Calculated properties

1. GaZn2AgO4 (I-42m), neutral silver vacancy (V_Ag), 32-atom cell, μi = μi(pure element): PBEsol ΔEf 0.76 eV
2. Bi2Pt7CaP2 (I4/mmm), neutral calcium-on-bismuth antisite defect (Ca_Bi), 24-atom cell, μi = μi(pure element): PBEsol (remark: doubtful) ΔEf -1.55 eV
3. Mo3Nb2N5 (P-6m2), neutral molybdenum vacancy (V_Mo) (site 2 of 2), 40-atom cell, μi = μi(pure element): PET-OMAD-S (machine-learned potential) ΔEf 0.45 eV
4. ordered Sc0.625Al0.375N (P4mm), neutral aluminum-on-scandium antisite defect (Al_Sc) (site 1 of 4), 32-atom cell, μi = μi(pure element): HSE06 (remark: doubtful: it includes the strain energy of another functional's geometry) ΔEf 2.17 eV
5. LaMgSb2 (P4/nmm), neutral antimony vacancy (V_Sb) (4-fold site), 32-atom cell, μi = μi(pure element): r²SCAN ΔEf 2.91 eV
6. WNbTaSi6 (Fmm2), neutral silicon vacancy (V_Si) (next to 3 Nb, 5 Si, 1 Ta and 1 W), 27-atom cell, μi = μi(pure element): PBEsol ΔEf 3.44 eV
7. InAuY (P31m), neutral yttrium vacancy (V_Y), 27-atom cell, μi = μi(pure element): r2SCAN+SOC (remark: doubtful: it includes the strain energy of another functional's geometry) ΔEf 3.23 eV
8. NbTa4Hf3C8 (P2/m), neutral carbon vacancy (V_C) (next to 3 Hf and 3 Ta), 32-atom cell, μi = μi(pure element): PBEsol ΔEf 1.18 eV
9. Ni7Si (Fm-3m), neutral interstitial carbon (C_i), nickel-rich, 32 atoms/cell: r2SCAN+rVV10 ΔEf 1.87 eV
10. Ag2Pd9Pt (P4/mmm), neutral silver vacancy (V_Ag), 24-atom cell, μi = μi(pure element): r²SCAN ΔEf 1.54 eV
11. LaCaN4 (C2), neutral lanthanum vacancy (V_La), 24-atom cell, μi = μi(pure element): r²SCAN ΔEf 4.42 eV
12. Sc2TiGa9 (P4/mmm), neutral Ga vacancy (site 2 of 4), 24-atom cell, from the pure elements: PET-OMat-S (machine-learned potential) ΔEf 0.80 eV
13. SnCa2GeSe4 (P2/m), neutral selenium vacancy (V_Se) (next to 3 Ca, 2 Ge and 1 Sn), 32-atom cell, μi = μi(pure element): optB88-vdW ΔEf 3.17 eV
14. Al7InP3As5 (Cm), neutral phosphorus vacancy (V_P) (next to 2 Al and 2 In), 48-atom cell, μi = μi(pure element): r²SCAN ΔEf 3.53 eV
15. WZrO4 (I4_1/amd), neutral interstitial neon (Ne_i), 24-atom cell, μi = μi(pure element): r²SCAN ΔEf 3.51 eV
16. AlB6N7 (C2), neutral N vacancy (site 3 of 4), 56-atom cell, from the pure elements: r²SCAN ΔEf 7.55 eV
17. Zr5Ge4 (P6_3/mcm), neutral germanium vacancy (V_Ge) (8-fold site), zirconium-rich, 36 atoms/cell: r²SCAN ΔEf -0.91 eV
18. Cu4Mg2Ca (I4/mmm), neutral copper vacancy (V_Cu), 28-atom cell, μi = μi(pure element): HSE06 (remark: doubtful: it includes the strain energy of another functional's geometry) ΔEf 0.56 eV
19. In4Cu3Ni5 (P2/m), neutral copper vacancy (V_Cu) (next to 4 In and 8 Ni), 24-atom cell, μi = μi(pure element): r2SCAN+SOC ΔEf 1.09 eV
20. In4Sb3Se (I-42m), neutral Se vacancy, 32-atom cell, from the pure elements: rMS-RPBEl (remark: doubtful: it includes the strain energy of another functional's geometry) ΔEf 0.59 eV
21. Ni2PtCo3Fe4 (Amm2), neutral platinum vacancy (V_Pt), 50-atom cell, μi = μi(pure element): PBEsol ΔEf 2.44 eV
22. Zn6S5Se (Pm), neutral sulfur vacancy (V_S) (site 5 of 5), 24-atom cell, μi = μi(pure element): r²SCAN ΔEf 4.09 eV
23. Ni2Co2Si3Ge5 (Cm), neutral silicon vacancy (V_Si) (site 3 of 3), 36-atom cell, μi = μi(pure element): HSE06 (remark: doubtful: it includes the strain energy of another functional's geometry) ΔEf 1.64 eV
24. HgCd2Te3 (C2), neutral tellurium vacancy (V_Te) (4-fold site), 24-atom cell, μi = μi(pure element): PET-OMAD-S+D3(BJ) (machine-learned potential) ΔEf 1.69 eV
25. Bi2Se3 (P-1), neutral bismuth vacancy (V_Bi) (site 2 of 2), bismuth-rich, 30 atoms/cell: r²SCAN ΔEf 3.99 eV
26. Pb2K2O3 (I2_13), neutral potassium vacancy (V_K), 28-atom cell, μi = μi(pure element): PBEsol ΔEf 3.07 eV
27. La5GeSe4 (I4/m), neutral germanium-on-selenium antisite defect (Ge_Se), 30-atom cell, μi = μi(pure element): rev-vdW-DF2 (remark: doubtful: it includes the strain energy of another functional's geometry) ΔEf 2.03 eV
28. In3Sc2YN6 (Pmm2), neutral yttrium-on-indium antisite defect (Y_In) (site 1 of 3), 24-atom cell, μi = μi(pure element): HSE06 (remark: doubtful: it includes the strain energy of another functional's geometry) ΔEf -4.14 eV
29. SnCs2Cl4Br2 (I4/mmm), neutral interstitial copper (Cu_i), 36-atom cell, μi = μi(pure element): r2SCAN+D3(BJ) (remark: doubtful: it includes the strain energy of another functional's geometry) ΔEf 1.47 eV
30. Ga3In5As3Sb5 (Cm), neutral arsenic vacancy (V_As) (site 3 of 3), 32-atom cell, μi = μi(pure element): PET-MAD-S 1.6 (machine-learned potential) ΔEf 2.73 eV
31. MoVTaC2 (R3m), neutral vanadium-on-molybdenum antisite defect, 35-atom cell, μi = μi(pure element): PBEsol ΔEf -0.61 eV
32. Al2SrP2 (P6_3/mmc), neutral phosphorus vacancy (V_P), 40-atom cell, μi = μi(pure element): r²SCAN ΔEf 3.87 eV